Calculated properties

r2SCAN with half a core hole run on non-crystalline In–Ga–Zn oxide with [In]:[Ga]:[Zn] = 2:2:1, O atom (neighbours Ga at 1.95 Å (which has 5 O), Zn at 2.09 Å (5 O), In at 2.11 Å (5 O), In at 2.15 Å (6 O)), undefected host, quenched structure no. 6, broadening width 1 eV, energies corrected to reproduce the experimental peak in ZnO (remark: not checked against measurements; a learned potential made the glass) finished: peak cross-section of the O K-edge absorption (1st of 2 peaks) = 1.12 Mb, peak cross-section of the O K-edge absorption (2nd of 2 peaks) = 1.28 Mb
r2SCAN with semicore states run on amorphous oxide of In and Zn in the atomic ratio 2:1, In atom (bonded to 5 O at 2.02 to 2.24 Å), defect-free quenched configuration #8 (remark: such values missed their lab check, which had only other elements; a learned potential made the glass) finished: quadrupole coupling C_Q of ¹¹⁵In = 375 MHz
rev-vdW-DF2 run on parallel bilayer of CdI2-type CaCl2 sliding from AbC AbC to AbC BcA stacking, stacking listed bottom to top, anions in uppercase (remark: not checked against measurements; this method probably binds layers somewhat too strongly) finished: interlayer binding energy (in AbC BcA stacking) = 10.29 meV/Å², sliding barrier (out of AbC BcA stacking) = 21.27 meV per unit cell, sliding barrier per area (out of AbC BcA stacking) = 1.479 meV/Å², sliding barrier (out of AbC AbC stacking) = 10.01 meV per unit cell
ωB97M-V/SMD//B3LYP-D4 run on intermediate in the aqueous oxidation of the Si-C bond of Si(OH)2F-CH2SiH3 (a cluster model of SiC or SiCO) by H2O2, 3 further explicit waters, etchant at 1 mol/L, multistep oxidation; at this point: adduct finished: Si-C Wiberg bond order (bond to the leaving group) = 0.75, intrinsic atomic orbital charge on the central Si = 1.82 e, intrinsic atomic orbital charge on the leaving C = -1.12 e
HSE06 on r2SCAN+rVV10 geometries run on cubic rocksalt (B1) Al0.67Sc0.33N with calcium and hafnium substituting 8.33% and 8.33% of the cations, respectively, zero external stress, random alloy modelled by one Al24Sc16Hf4Ca4N48 SQS (remark: not checked against measurements) finished: highest filled level relative to the wurtzite phase's (aligned at the anions) = 0.84 eV, lowest empty level relative to the wurtzite phase's (aligned at the anions) = -0.95 eV
RPBE//rev-vdW-DF2 run on atomic N coadsorbed with Cp on Ir(111) (Cp preadsorbed at 1.9 per nm²), slab area 1.61 × 10⁻¹⁴ cm² per cell (remark: the same calculation in rev-vdW-DF2 missed its lab check on clean surfaces; the layer has a lower arrangement that the search missed; the clean surface's cell may differ in width) finished: change in adsorption energy from the clean surface (positive if weaker) = 0.06 eV
hybrid DFT (HSE06) run on α-Al2O3 in R-3c, C_O–N_O pair, ground-state configuration in each charge state (remark: the spin is unsure; not checked against measurements) finished: relaxation volume (charge +1, Fermi level at the valence band top) = 7.1 Å³, relaxation volume (charge +1, Fermi level at the conduction band bottom) = 15.3 Å³
r2SCAN ΔSCF on HSE06 geometries run on Al2O3/In0.5Ga0.5As(110) interface, As atom (bonded to 2 Ga at 2.52 to 2.56 Å, 1 As at 2.57 Å and 1 In at 2.78 Å; 1.8 Å from the defect's centre; 1.4 Å into the In0.5Ga0.5As from the interface) at an As dangling bond (backed by two Ga and one In) with added F (charge 0; 0.3 Å into the amorphous Al2O3 from the interface) in a stack (remark: atoms' shifts narrowly missed their lab check; one small model of the interface; the alloy is an ordered stand-in; the passivant doesn't stay bonded at the defect; the defect has rebonded away from its first site) finished: core-level As 3d binding-energy shift (relative to the same atom without the defect) = -0.26 eV
DFT (r2SCAN) run on an extra Sn atom in amorphous ZrO2, charge +4, Fermi level at mid-gap, mean over cells' lowest sites (remark: not checked against measurements; a learned potential made the glass) finished: solution energy (against bulk Sn) = -0.39 eV, solution energy (against a free Sn atom) = -3.52 eV
r2SCAN+rVV10//rev-vdW-DF2 run on fragmentation of surface-bound SiF3CH3 into CH3 and SiF3 adsorbates on NiSi(010) (Ni and Si in the terminating layer, unit cell edges b < a < c) (remark: the same calculation in rev-vdW-DF2 missed its lab check; only an estimate, as no saddle converged) finished: activation barrier from the adsorbed reactant = 0.88 eV, energy of the transition state relative to the gas-phase reactant = 0.54 eV
DFT (PBEsol) run on polar orthorhombic (Pca21) ZrO2 with Sn on 6.25% of the cation sites, (111) film at +2% biaxial strain, one quasi-random Zr30Sn2O64 cell, uniform polarization reversal with the polar and spacer layers swapping roles (remark: not checked against measurements; another path to the same state is lower) finished: switching barrier = 58.8 meV per formula unit
hybrid DFT (HSE06) run on α-quartz SiO2 in P3221, Ga on Si's site next to S on O's site, charge +2, spin 1/2, about C1 symmetry, nucleus: O with 1 S at 1.58 Å and 1 Si at 1.74 Å, 1.58 Å from the atom with the most spin finished: net p spin on the atom (in its PAW sphere) = 0.143 electrons
binary-encounter-Bethe (BEB) theory on G0W0 levels//ωB97X-D3(BJ) run on gaseous GaMe3(py), name: trimethyl(pyridine)gallium (remark: not checked against measurements) finished: total electron-impact ionization cross section at 10 eV = 0.394 Å², total electron-impact ionization cross section at 12 eV = 1.42 Å², total electron-impact ionization cross section at 15 eV = 4.37 Å², total electron-impact ionization cross section at 20 eV = 10.2 Å², total electron-impact ionization cross section at 30 eV = 18.6 Å², total electron-impact ionization cross section at 50 eV = 25.4 Å²
DD-PBE0 on HSE06 geometries run on monoclinic HfO2, N_O–Cu_i pair, charge -1, spin 1/2, on the O site with 4 Hf at a mean 2.20 Å, about C1 symmetry, nucleus: O with 4 Hf at 2.11 to 2.29 Å, 2.87 Å from the atom with the most spin (remark: this charge is never the stable one) finished: isotropic ¹⁷O hyperfine coupling a = -15.8 MHz, axial ¹⁷O hyperfine coupling b (A∥ = a + 2b) = -7.80 MHz, quadrupole coupling eQVzz/h of ¹⁷O = -0.45 MHz, net spin on the atom (in its Voronoi cell) = 0.069 electrons
r2SCAN ΔSCF on r2SCAN+rVV10 geometries run on clean W(110) surface, C atom (in C5H4; bonded to 2 C, and to 2 W of the surface) of the adsorbed product of the step C5H5* → C5H4* + H* (earlier: Cp is adsorbed alone), surface coverage 0.88 nm⁻² (remark: not checked against measurements; the product may have lower forms) finished: core-level C 1s binding-energy shift (relative to C bonded to H and 2 C in gaseous CpH, C-C 1.35 to 1.46 Å, after adding the adsorbate-free surface's work function) = -1.37 eV, initial-state part of the C 1s shift (relative to C bonded to H and 2 C in gaseous CpH, C-C 1.35 to 1.46 Å, after adding the adsorbate-free surface's work function) = 2.07 eV, final-state (screening) part of the C 1s shift (relative to C bonded to H and 2 C in gaseous CpH, C-C 1.35 to 1.46 Å, after adding the adsorbate-free surface's work function) = -3.44 eV
DLPNO-CCSD(T)/CBS//B3LYP-D4 plus ωB97M-V/SMD solvation run on the aqueous cleavage of the Si-Si bond of SiH3-SiH3 (a cluster model of silicon) by water, 6 further explicit waters, in pure water, associative path (remark: this method missed its lab check; the change with temperature is unreliable) finished: log10 of the Eyring rate per bond in s⁻¹ (80 °C, in pure water) = -8.6, log10 of the Eyring rate per bond in s⁻¹ (160 °C, in pure water) = -6.1
DFT (r2SCAN) run on amorphous Ga-Zn oxide (Ga:Zn = 1:5), Ga atom (bonded to 4 O; 3.16 Å from the defect) at an O vacancy holding one H (charge +1; as H on metal; the missing O was bonded to 1 Ga and 2 Zn; nearest metals Ga at 1.7 Å, Zn at 1.9 Å, Zn at 2.1 Å, Ga at 3.2 Å and Zn at 3.2 Å) (remark: such values missed their lab check; a learned potential made the glass; the sign means little, as η is near 1) finished: quadrupole coupling C_Q of ⁷¹Ga = -8.7 MHz, field-gradient asymmetry η = 0.96
DFT (PBEsol) run on diffusion of the interstitial H along the Σ9 (221)[1-10] symmetric tilt grain boundary in CsCl-type RuAl (remark: not checked against measurements) finished: migration barrier (along [1-10]) = 0.40 eV, migration barrier (along [11-4]) = 0.68 eV, migration barrier in the easiest direction minus the bulk's = 0.22 eV, migration barrier in the easiest direction minus the bulk's, plus the segregation energy = -0.22 eV
optB88-vdW//rev-vdW-DF2 run on loss of one H atom from adsorbed CH3C(CH3)CH3 to the Hf/N-terminated HfN(100) surface, leaving CH3C(CH2)CH3* and H* (remark: not checked against measurements) finished: reaction energy (each species adsorbed separately) = 0.18 eV
hybrid DFT (HSE06) run on Al on Hf's site near the interface of monoclinic HfO2(001) on amorphous SiO2, interface 2, 0.6 Å deep in monoclinic HfO2, 7 bonds to O (remark: one site in one model; this method missed its lab check) finished: transition level above valence band of monoclinic HfO2 (0/-1) = 1.07 eV, transition level below conduction band of monoclinic HfO2 (0/-1) = 4.61 eV, transition level above valence band of amorphous SiO2 (0/-1) = 1.68 eV, transition level below conduction band of amorphous SiO2 (0/-1) = 5.79 eV
CCSD(T)//ωB97X-D3(BJ) run on gas-phase ion-pair formation e⁻ + BMe2(StBu) → BMe2⁺ + StBu⁻ + e⁻ (remark: not checked against measurements) finished: thermochemical threshold energy at 0 K = 8.53 eV
DFT (r2SCAN) run on an O vacancy with added 2 H near the interface of amorphous ZrO2 on amorphous Al2O3, 0.1 Å into the amorphous Al2O3 from interface 1 (remark: one site in one model; the passivant doesn't stay bonded at the defect; the defect moves or rebonds away from this site; its depth differs with its charge; this method missed its lab check) finished: O-H bond length (charge state +4) = 0.993 Å, harmonic O-H stretch wavenumber (charge state +4) = 3177 cm-1, anharmonic O-H stretch wavenumber (charge state +4) = 2841 cm-1, harmonic O-D stretch wavenumber (charge state +4) = 2313 cm-1, anharmonic O-D stretch wavenumber (charge state +4) = 2137 cm-1
r2SCAN + one-dimensional multiphonon theory with HSE06 coupling run on 4H-SiC in P63mc, Sc on Si's site next to a vacancy of C, on the hexagonal site of C and the quasi-cubic site of Si, net spin 1 μB at charge 0 and 0 μB at charge -1 (remark: the spin is unsure; from an extrapolated curve; other routes probably dominate; such values missed their lab check badly, and real capture can be far faster) finished: direct multiphonon capture cross-section at 300 K (hole capture at charge -1) = 3e-22 cm²
r2SCAN+rVV10 run on (0001) surface of β-Si3N4 bearing 6.0 NH2 and 6.0 NH per square nanometer, band of the wag of NH2 bonded to Hf and Si (mixed with the Si-N stretch of NH2 bonded to Hf and Si; the 4th highest in wavenumber of 4 such; one mode per cell) at the reacting site after the step N-H* + HfI4 → N-HfI3* + HI, computational cell 1.5 nm² in area (remark: the product may have lower forms; less sure, as it couples to atoms that were held) finished: share of the named motion in the band = 29 %
RPBE//rev-vdW-DF2 run on CH3CH(CH3)OH(ads) → CH3CH(CH2)OH(ads) + H(ads) on Mo(110) at a N(CH3)2 precoverage of 4.5 nm⁻², slab area 1.12 × 10⁻¹⁴ cm² per cell (remark: the layer rearranges into a higher form than its reference, and a lower one may exist; the reactant is unbound in this method, so this means little) finished: activation barrier from the adsorbed reactant = 2.35 eV
hybrid DFT (HSE06) run on wurtzite GaN, Mn_Ga–S_N pair, charge 0, spin 5/2, about Cs symmetry, nucleus: Ga with 3 N at 1.91 to 1.92 Å and 1 S at 2.23 Å, 3.72 Å from the atom with the most spin, mean of 2 alike (remark: the isotropic part lacks core polarization) finished: principal ⁶⁹Ga hyperfine value (smallest in size) = 2.75 MHz, principal ⁶⁹Ga hyperfine value (middle in size) = 3.16 MHz, principal ⁶⁹Ga hyperfine value (largest in size) = 4.46 MHz
HISS run on As substituting for Si, plus added H, near the interface of the HfO2/SiO2 stack on Si0.75Ge0.25(001) strained to Si, d = 3.1 Å into Si0.75Ge0.25, measured from interface 1 (SiO2 on the upper (001) face of Si0.75Ge0.25) (remark: one site in one model; the passivant doesn't stay bonded at the defect; the same calculation in HSE06 missed its lab check) finished: transition level above valence band of Si0.75Ge0.25 (+2/0) = 0.06 eV
HSE06 on r2SCAN+rVV10 geometries run on Sr-doped monoclinic Hf0.5Zr0.5O2 (P21/c) with Sr on 3.12% of cation sites and charge-compensating vacancies on 1.56% of O sites, epitaxial constraint: polar phase (001), biaxial strain +1%, orientation of lowest energy for this phase, 1 SQS, Zr16Hf15SrO63 (remark: not checked against measurements) finished: energy relative to the polar Pca21 film = -46.2 meV per formula unit
DFT (r2SCAN) run on HfZrO4 in Pc, Ta on Hf's site next to interstitial H, polar orthorhombic phase, Hf and Zr in alternate (001) planes, charge -1, C1 symmetry, local vibrational mode: the 2nd highest of 3 finished: share of the mode's kinetic energy (on the defect's H) = 0.97
ωB97M-V/SMD//B3LYP-D4 run on wet-etch scission of the Si-Si bond of the phosphorus-doped silicon model cluster SiF3-SiH2PH2 by OH⁻, 3 additional explicit waters, etchant concentration 1 mol/L, associative mechanism, alternative to the lowest-energy path located (remark: this method missed its lab check; rough, as a constrained structure stands in for a saddle) finished: Gibbs energy barrier at 25 °C (largest rise from the reactants or any minimum reached first) = 68.5 kJ/mol
binary-encounter-Bethe (BEB) theory on G0W0 levels//ωB97X-D3(BJ) run on gaseous Zn(NMe2)2, name: bis(dimethylamido)zinc (remark: not checked against measurements) finished: total electron-impact ionization cross section at 50 eV = 18.8 Å², total electron-impact ionization cross section at 70 eV = 20.1 Å², total electron-impact ionization cross section at 100 eV = 19.9 Å², total electron-impact ionization cross section at 200 eV = 16.4 Å², total electron-impact ionization cross section at 500 eV = 10.1 Å², total electron-impact ionization cross section at 1000 eV = 6.26 Å²
rev-vdW-DF2 run on subsurface nitrogen occupying an interstitial position in Al-terminated Al3Ti(110), N adlayer at 10.0 at./nm² (7 at./cell), most weakly held atom buried at its energetically preferred site 2.15–5 Å down, rest of the layer still on the surface (remark: this method missed its lab check on pure metals; the layer reconstructs the surface, and other reconstructions may be lower; a whole plane shifted sideways, so it may depend on the slab's size; reference state: metastable, as a structure with a displaced host atom lies over 1 eV lower) finished: energy relative to N on the surface = -0.16 eV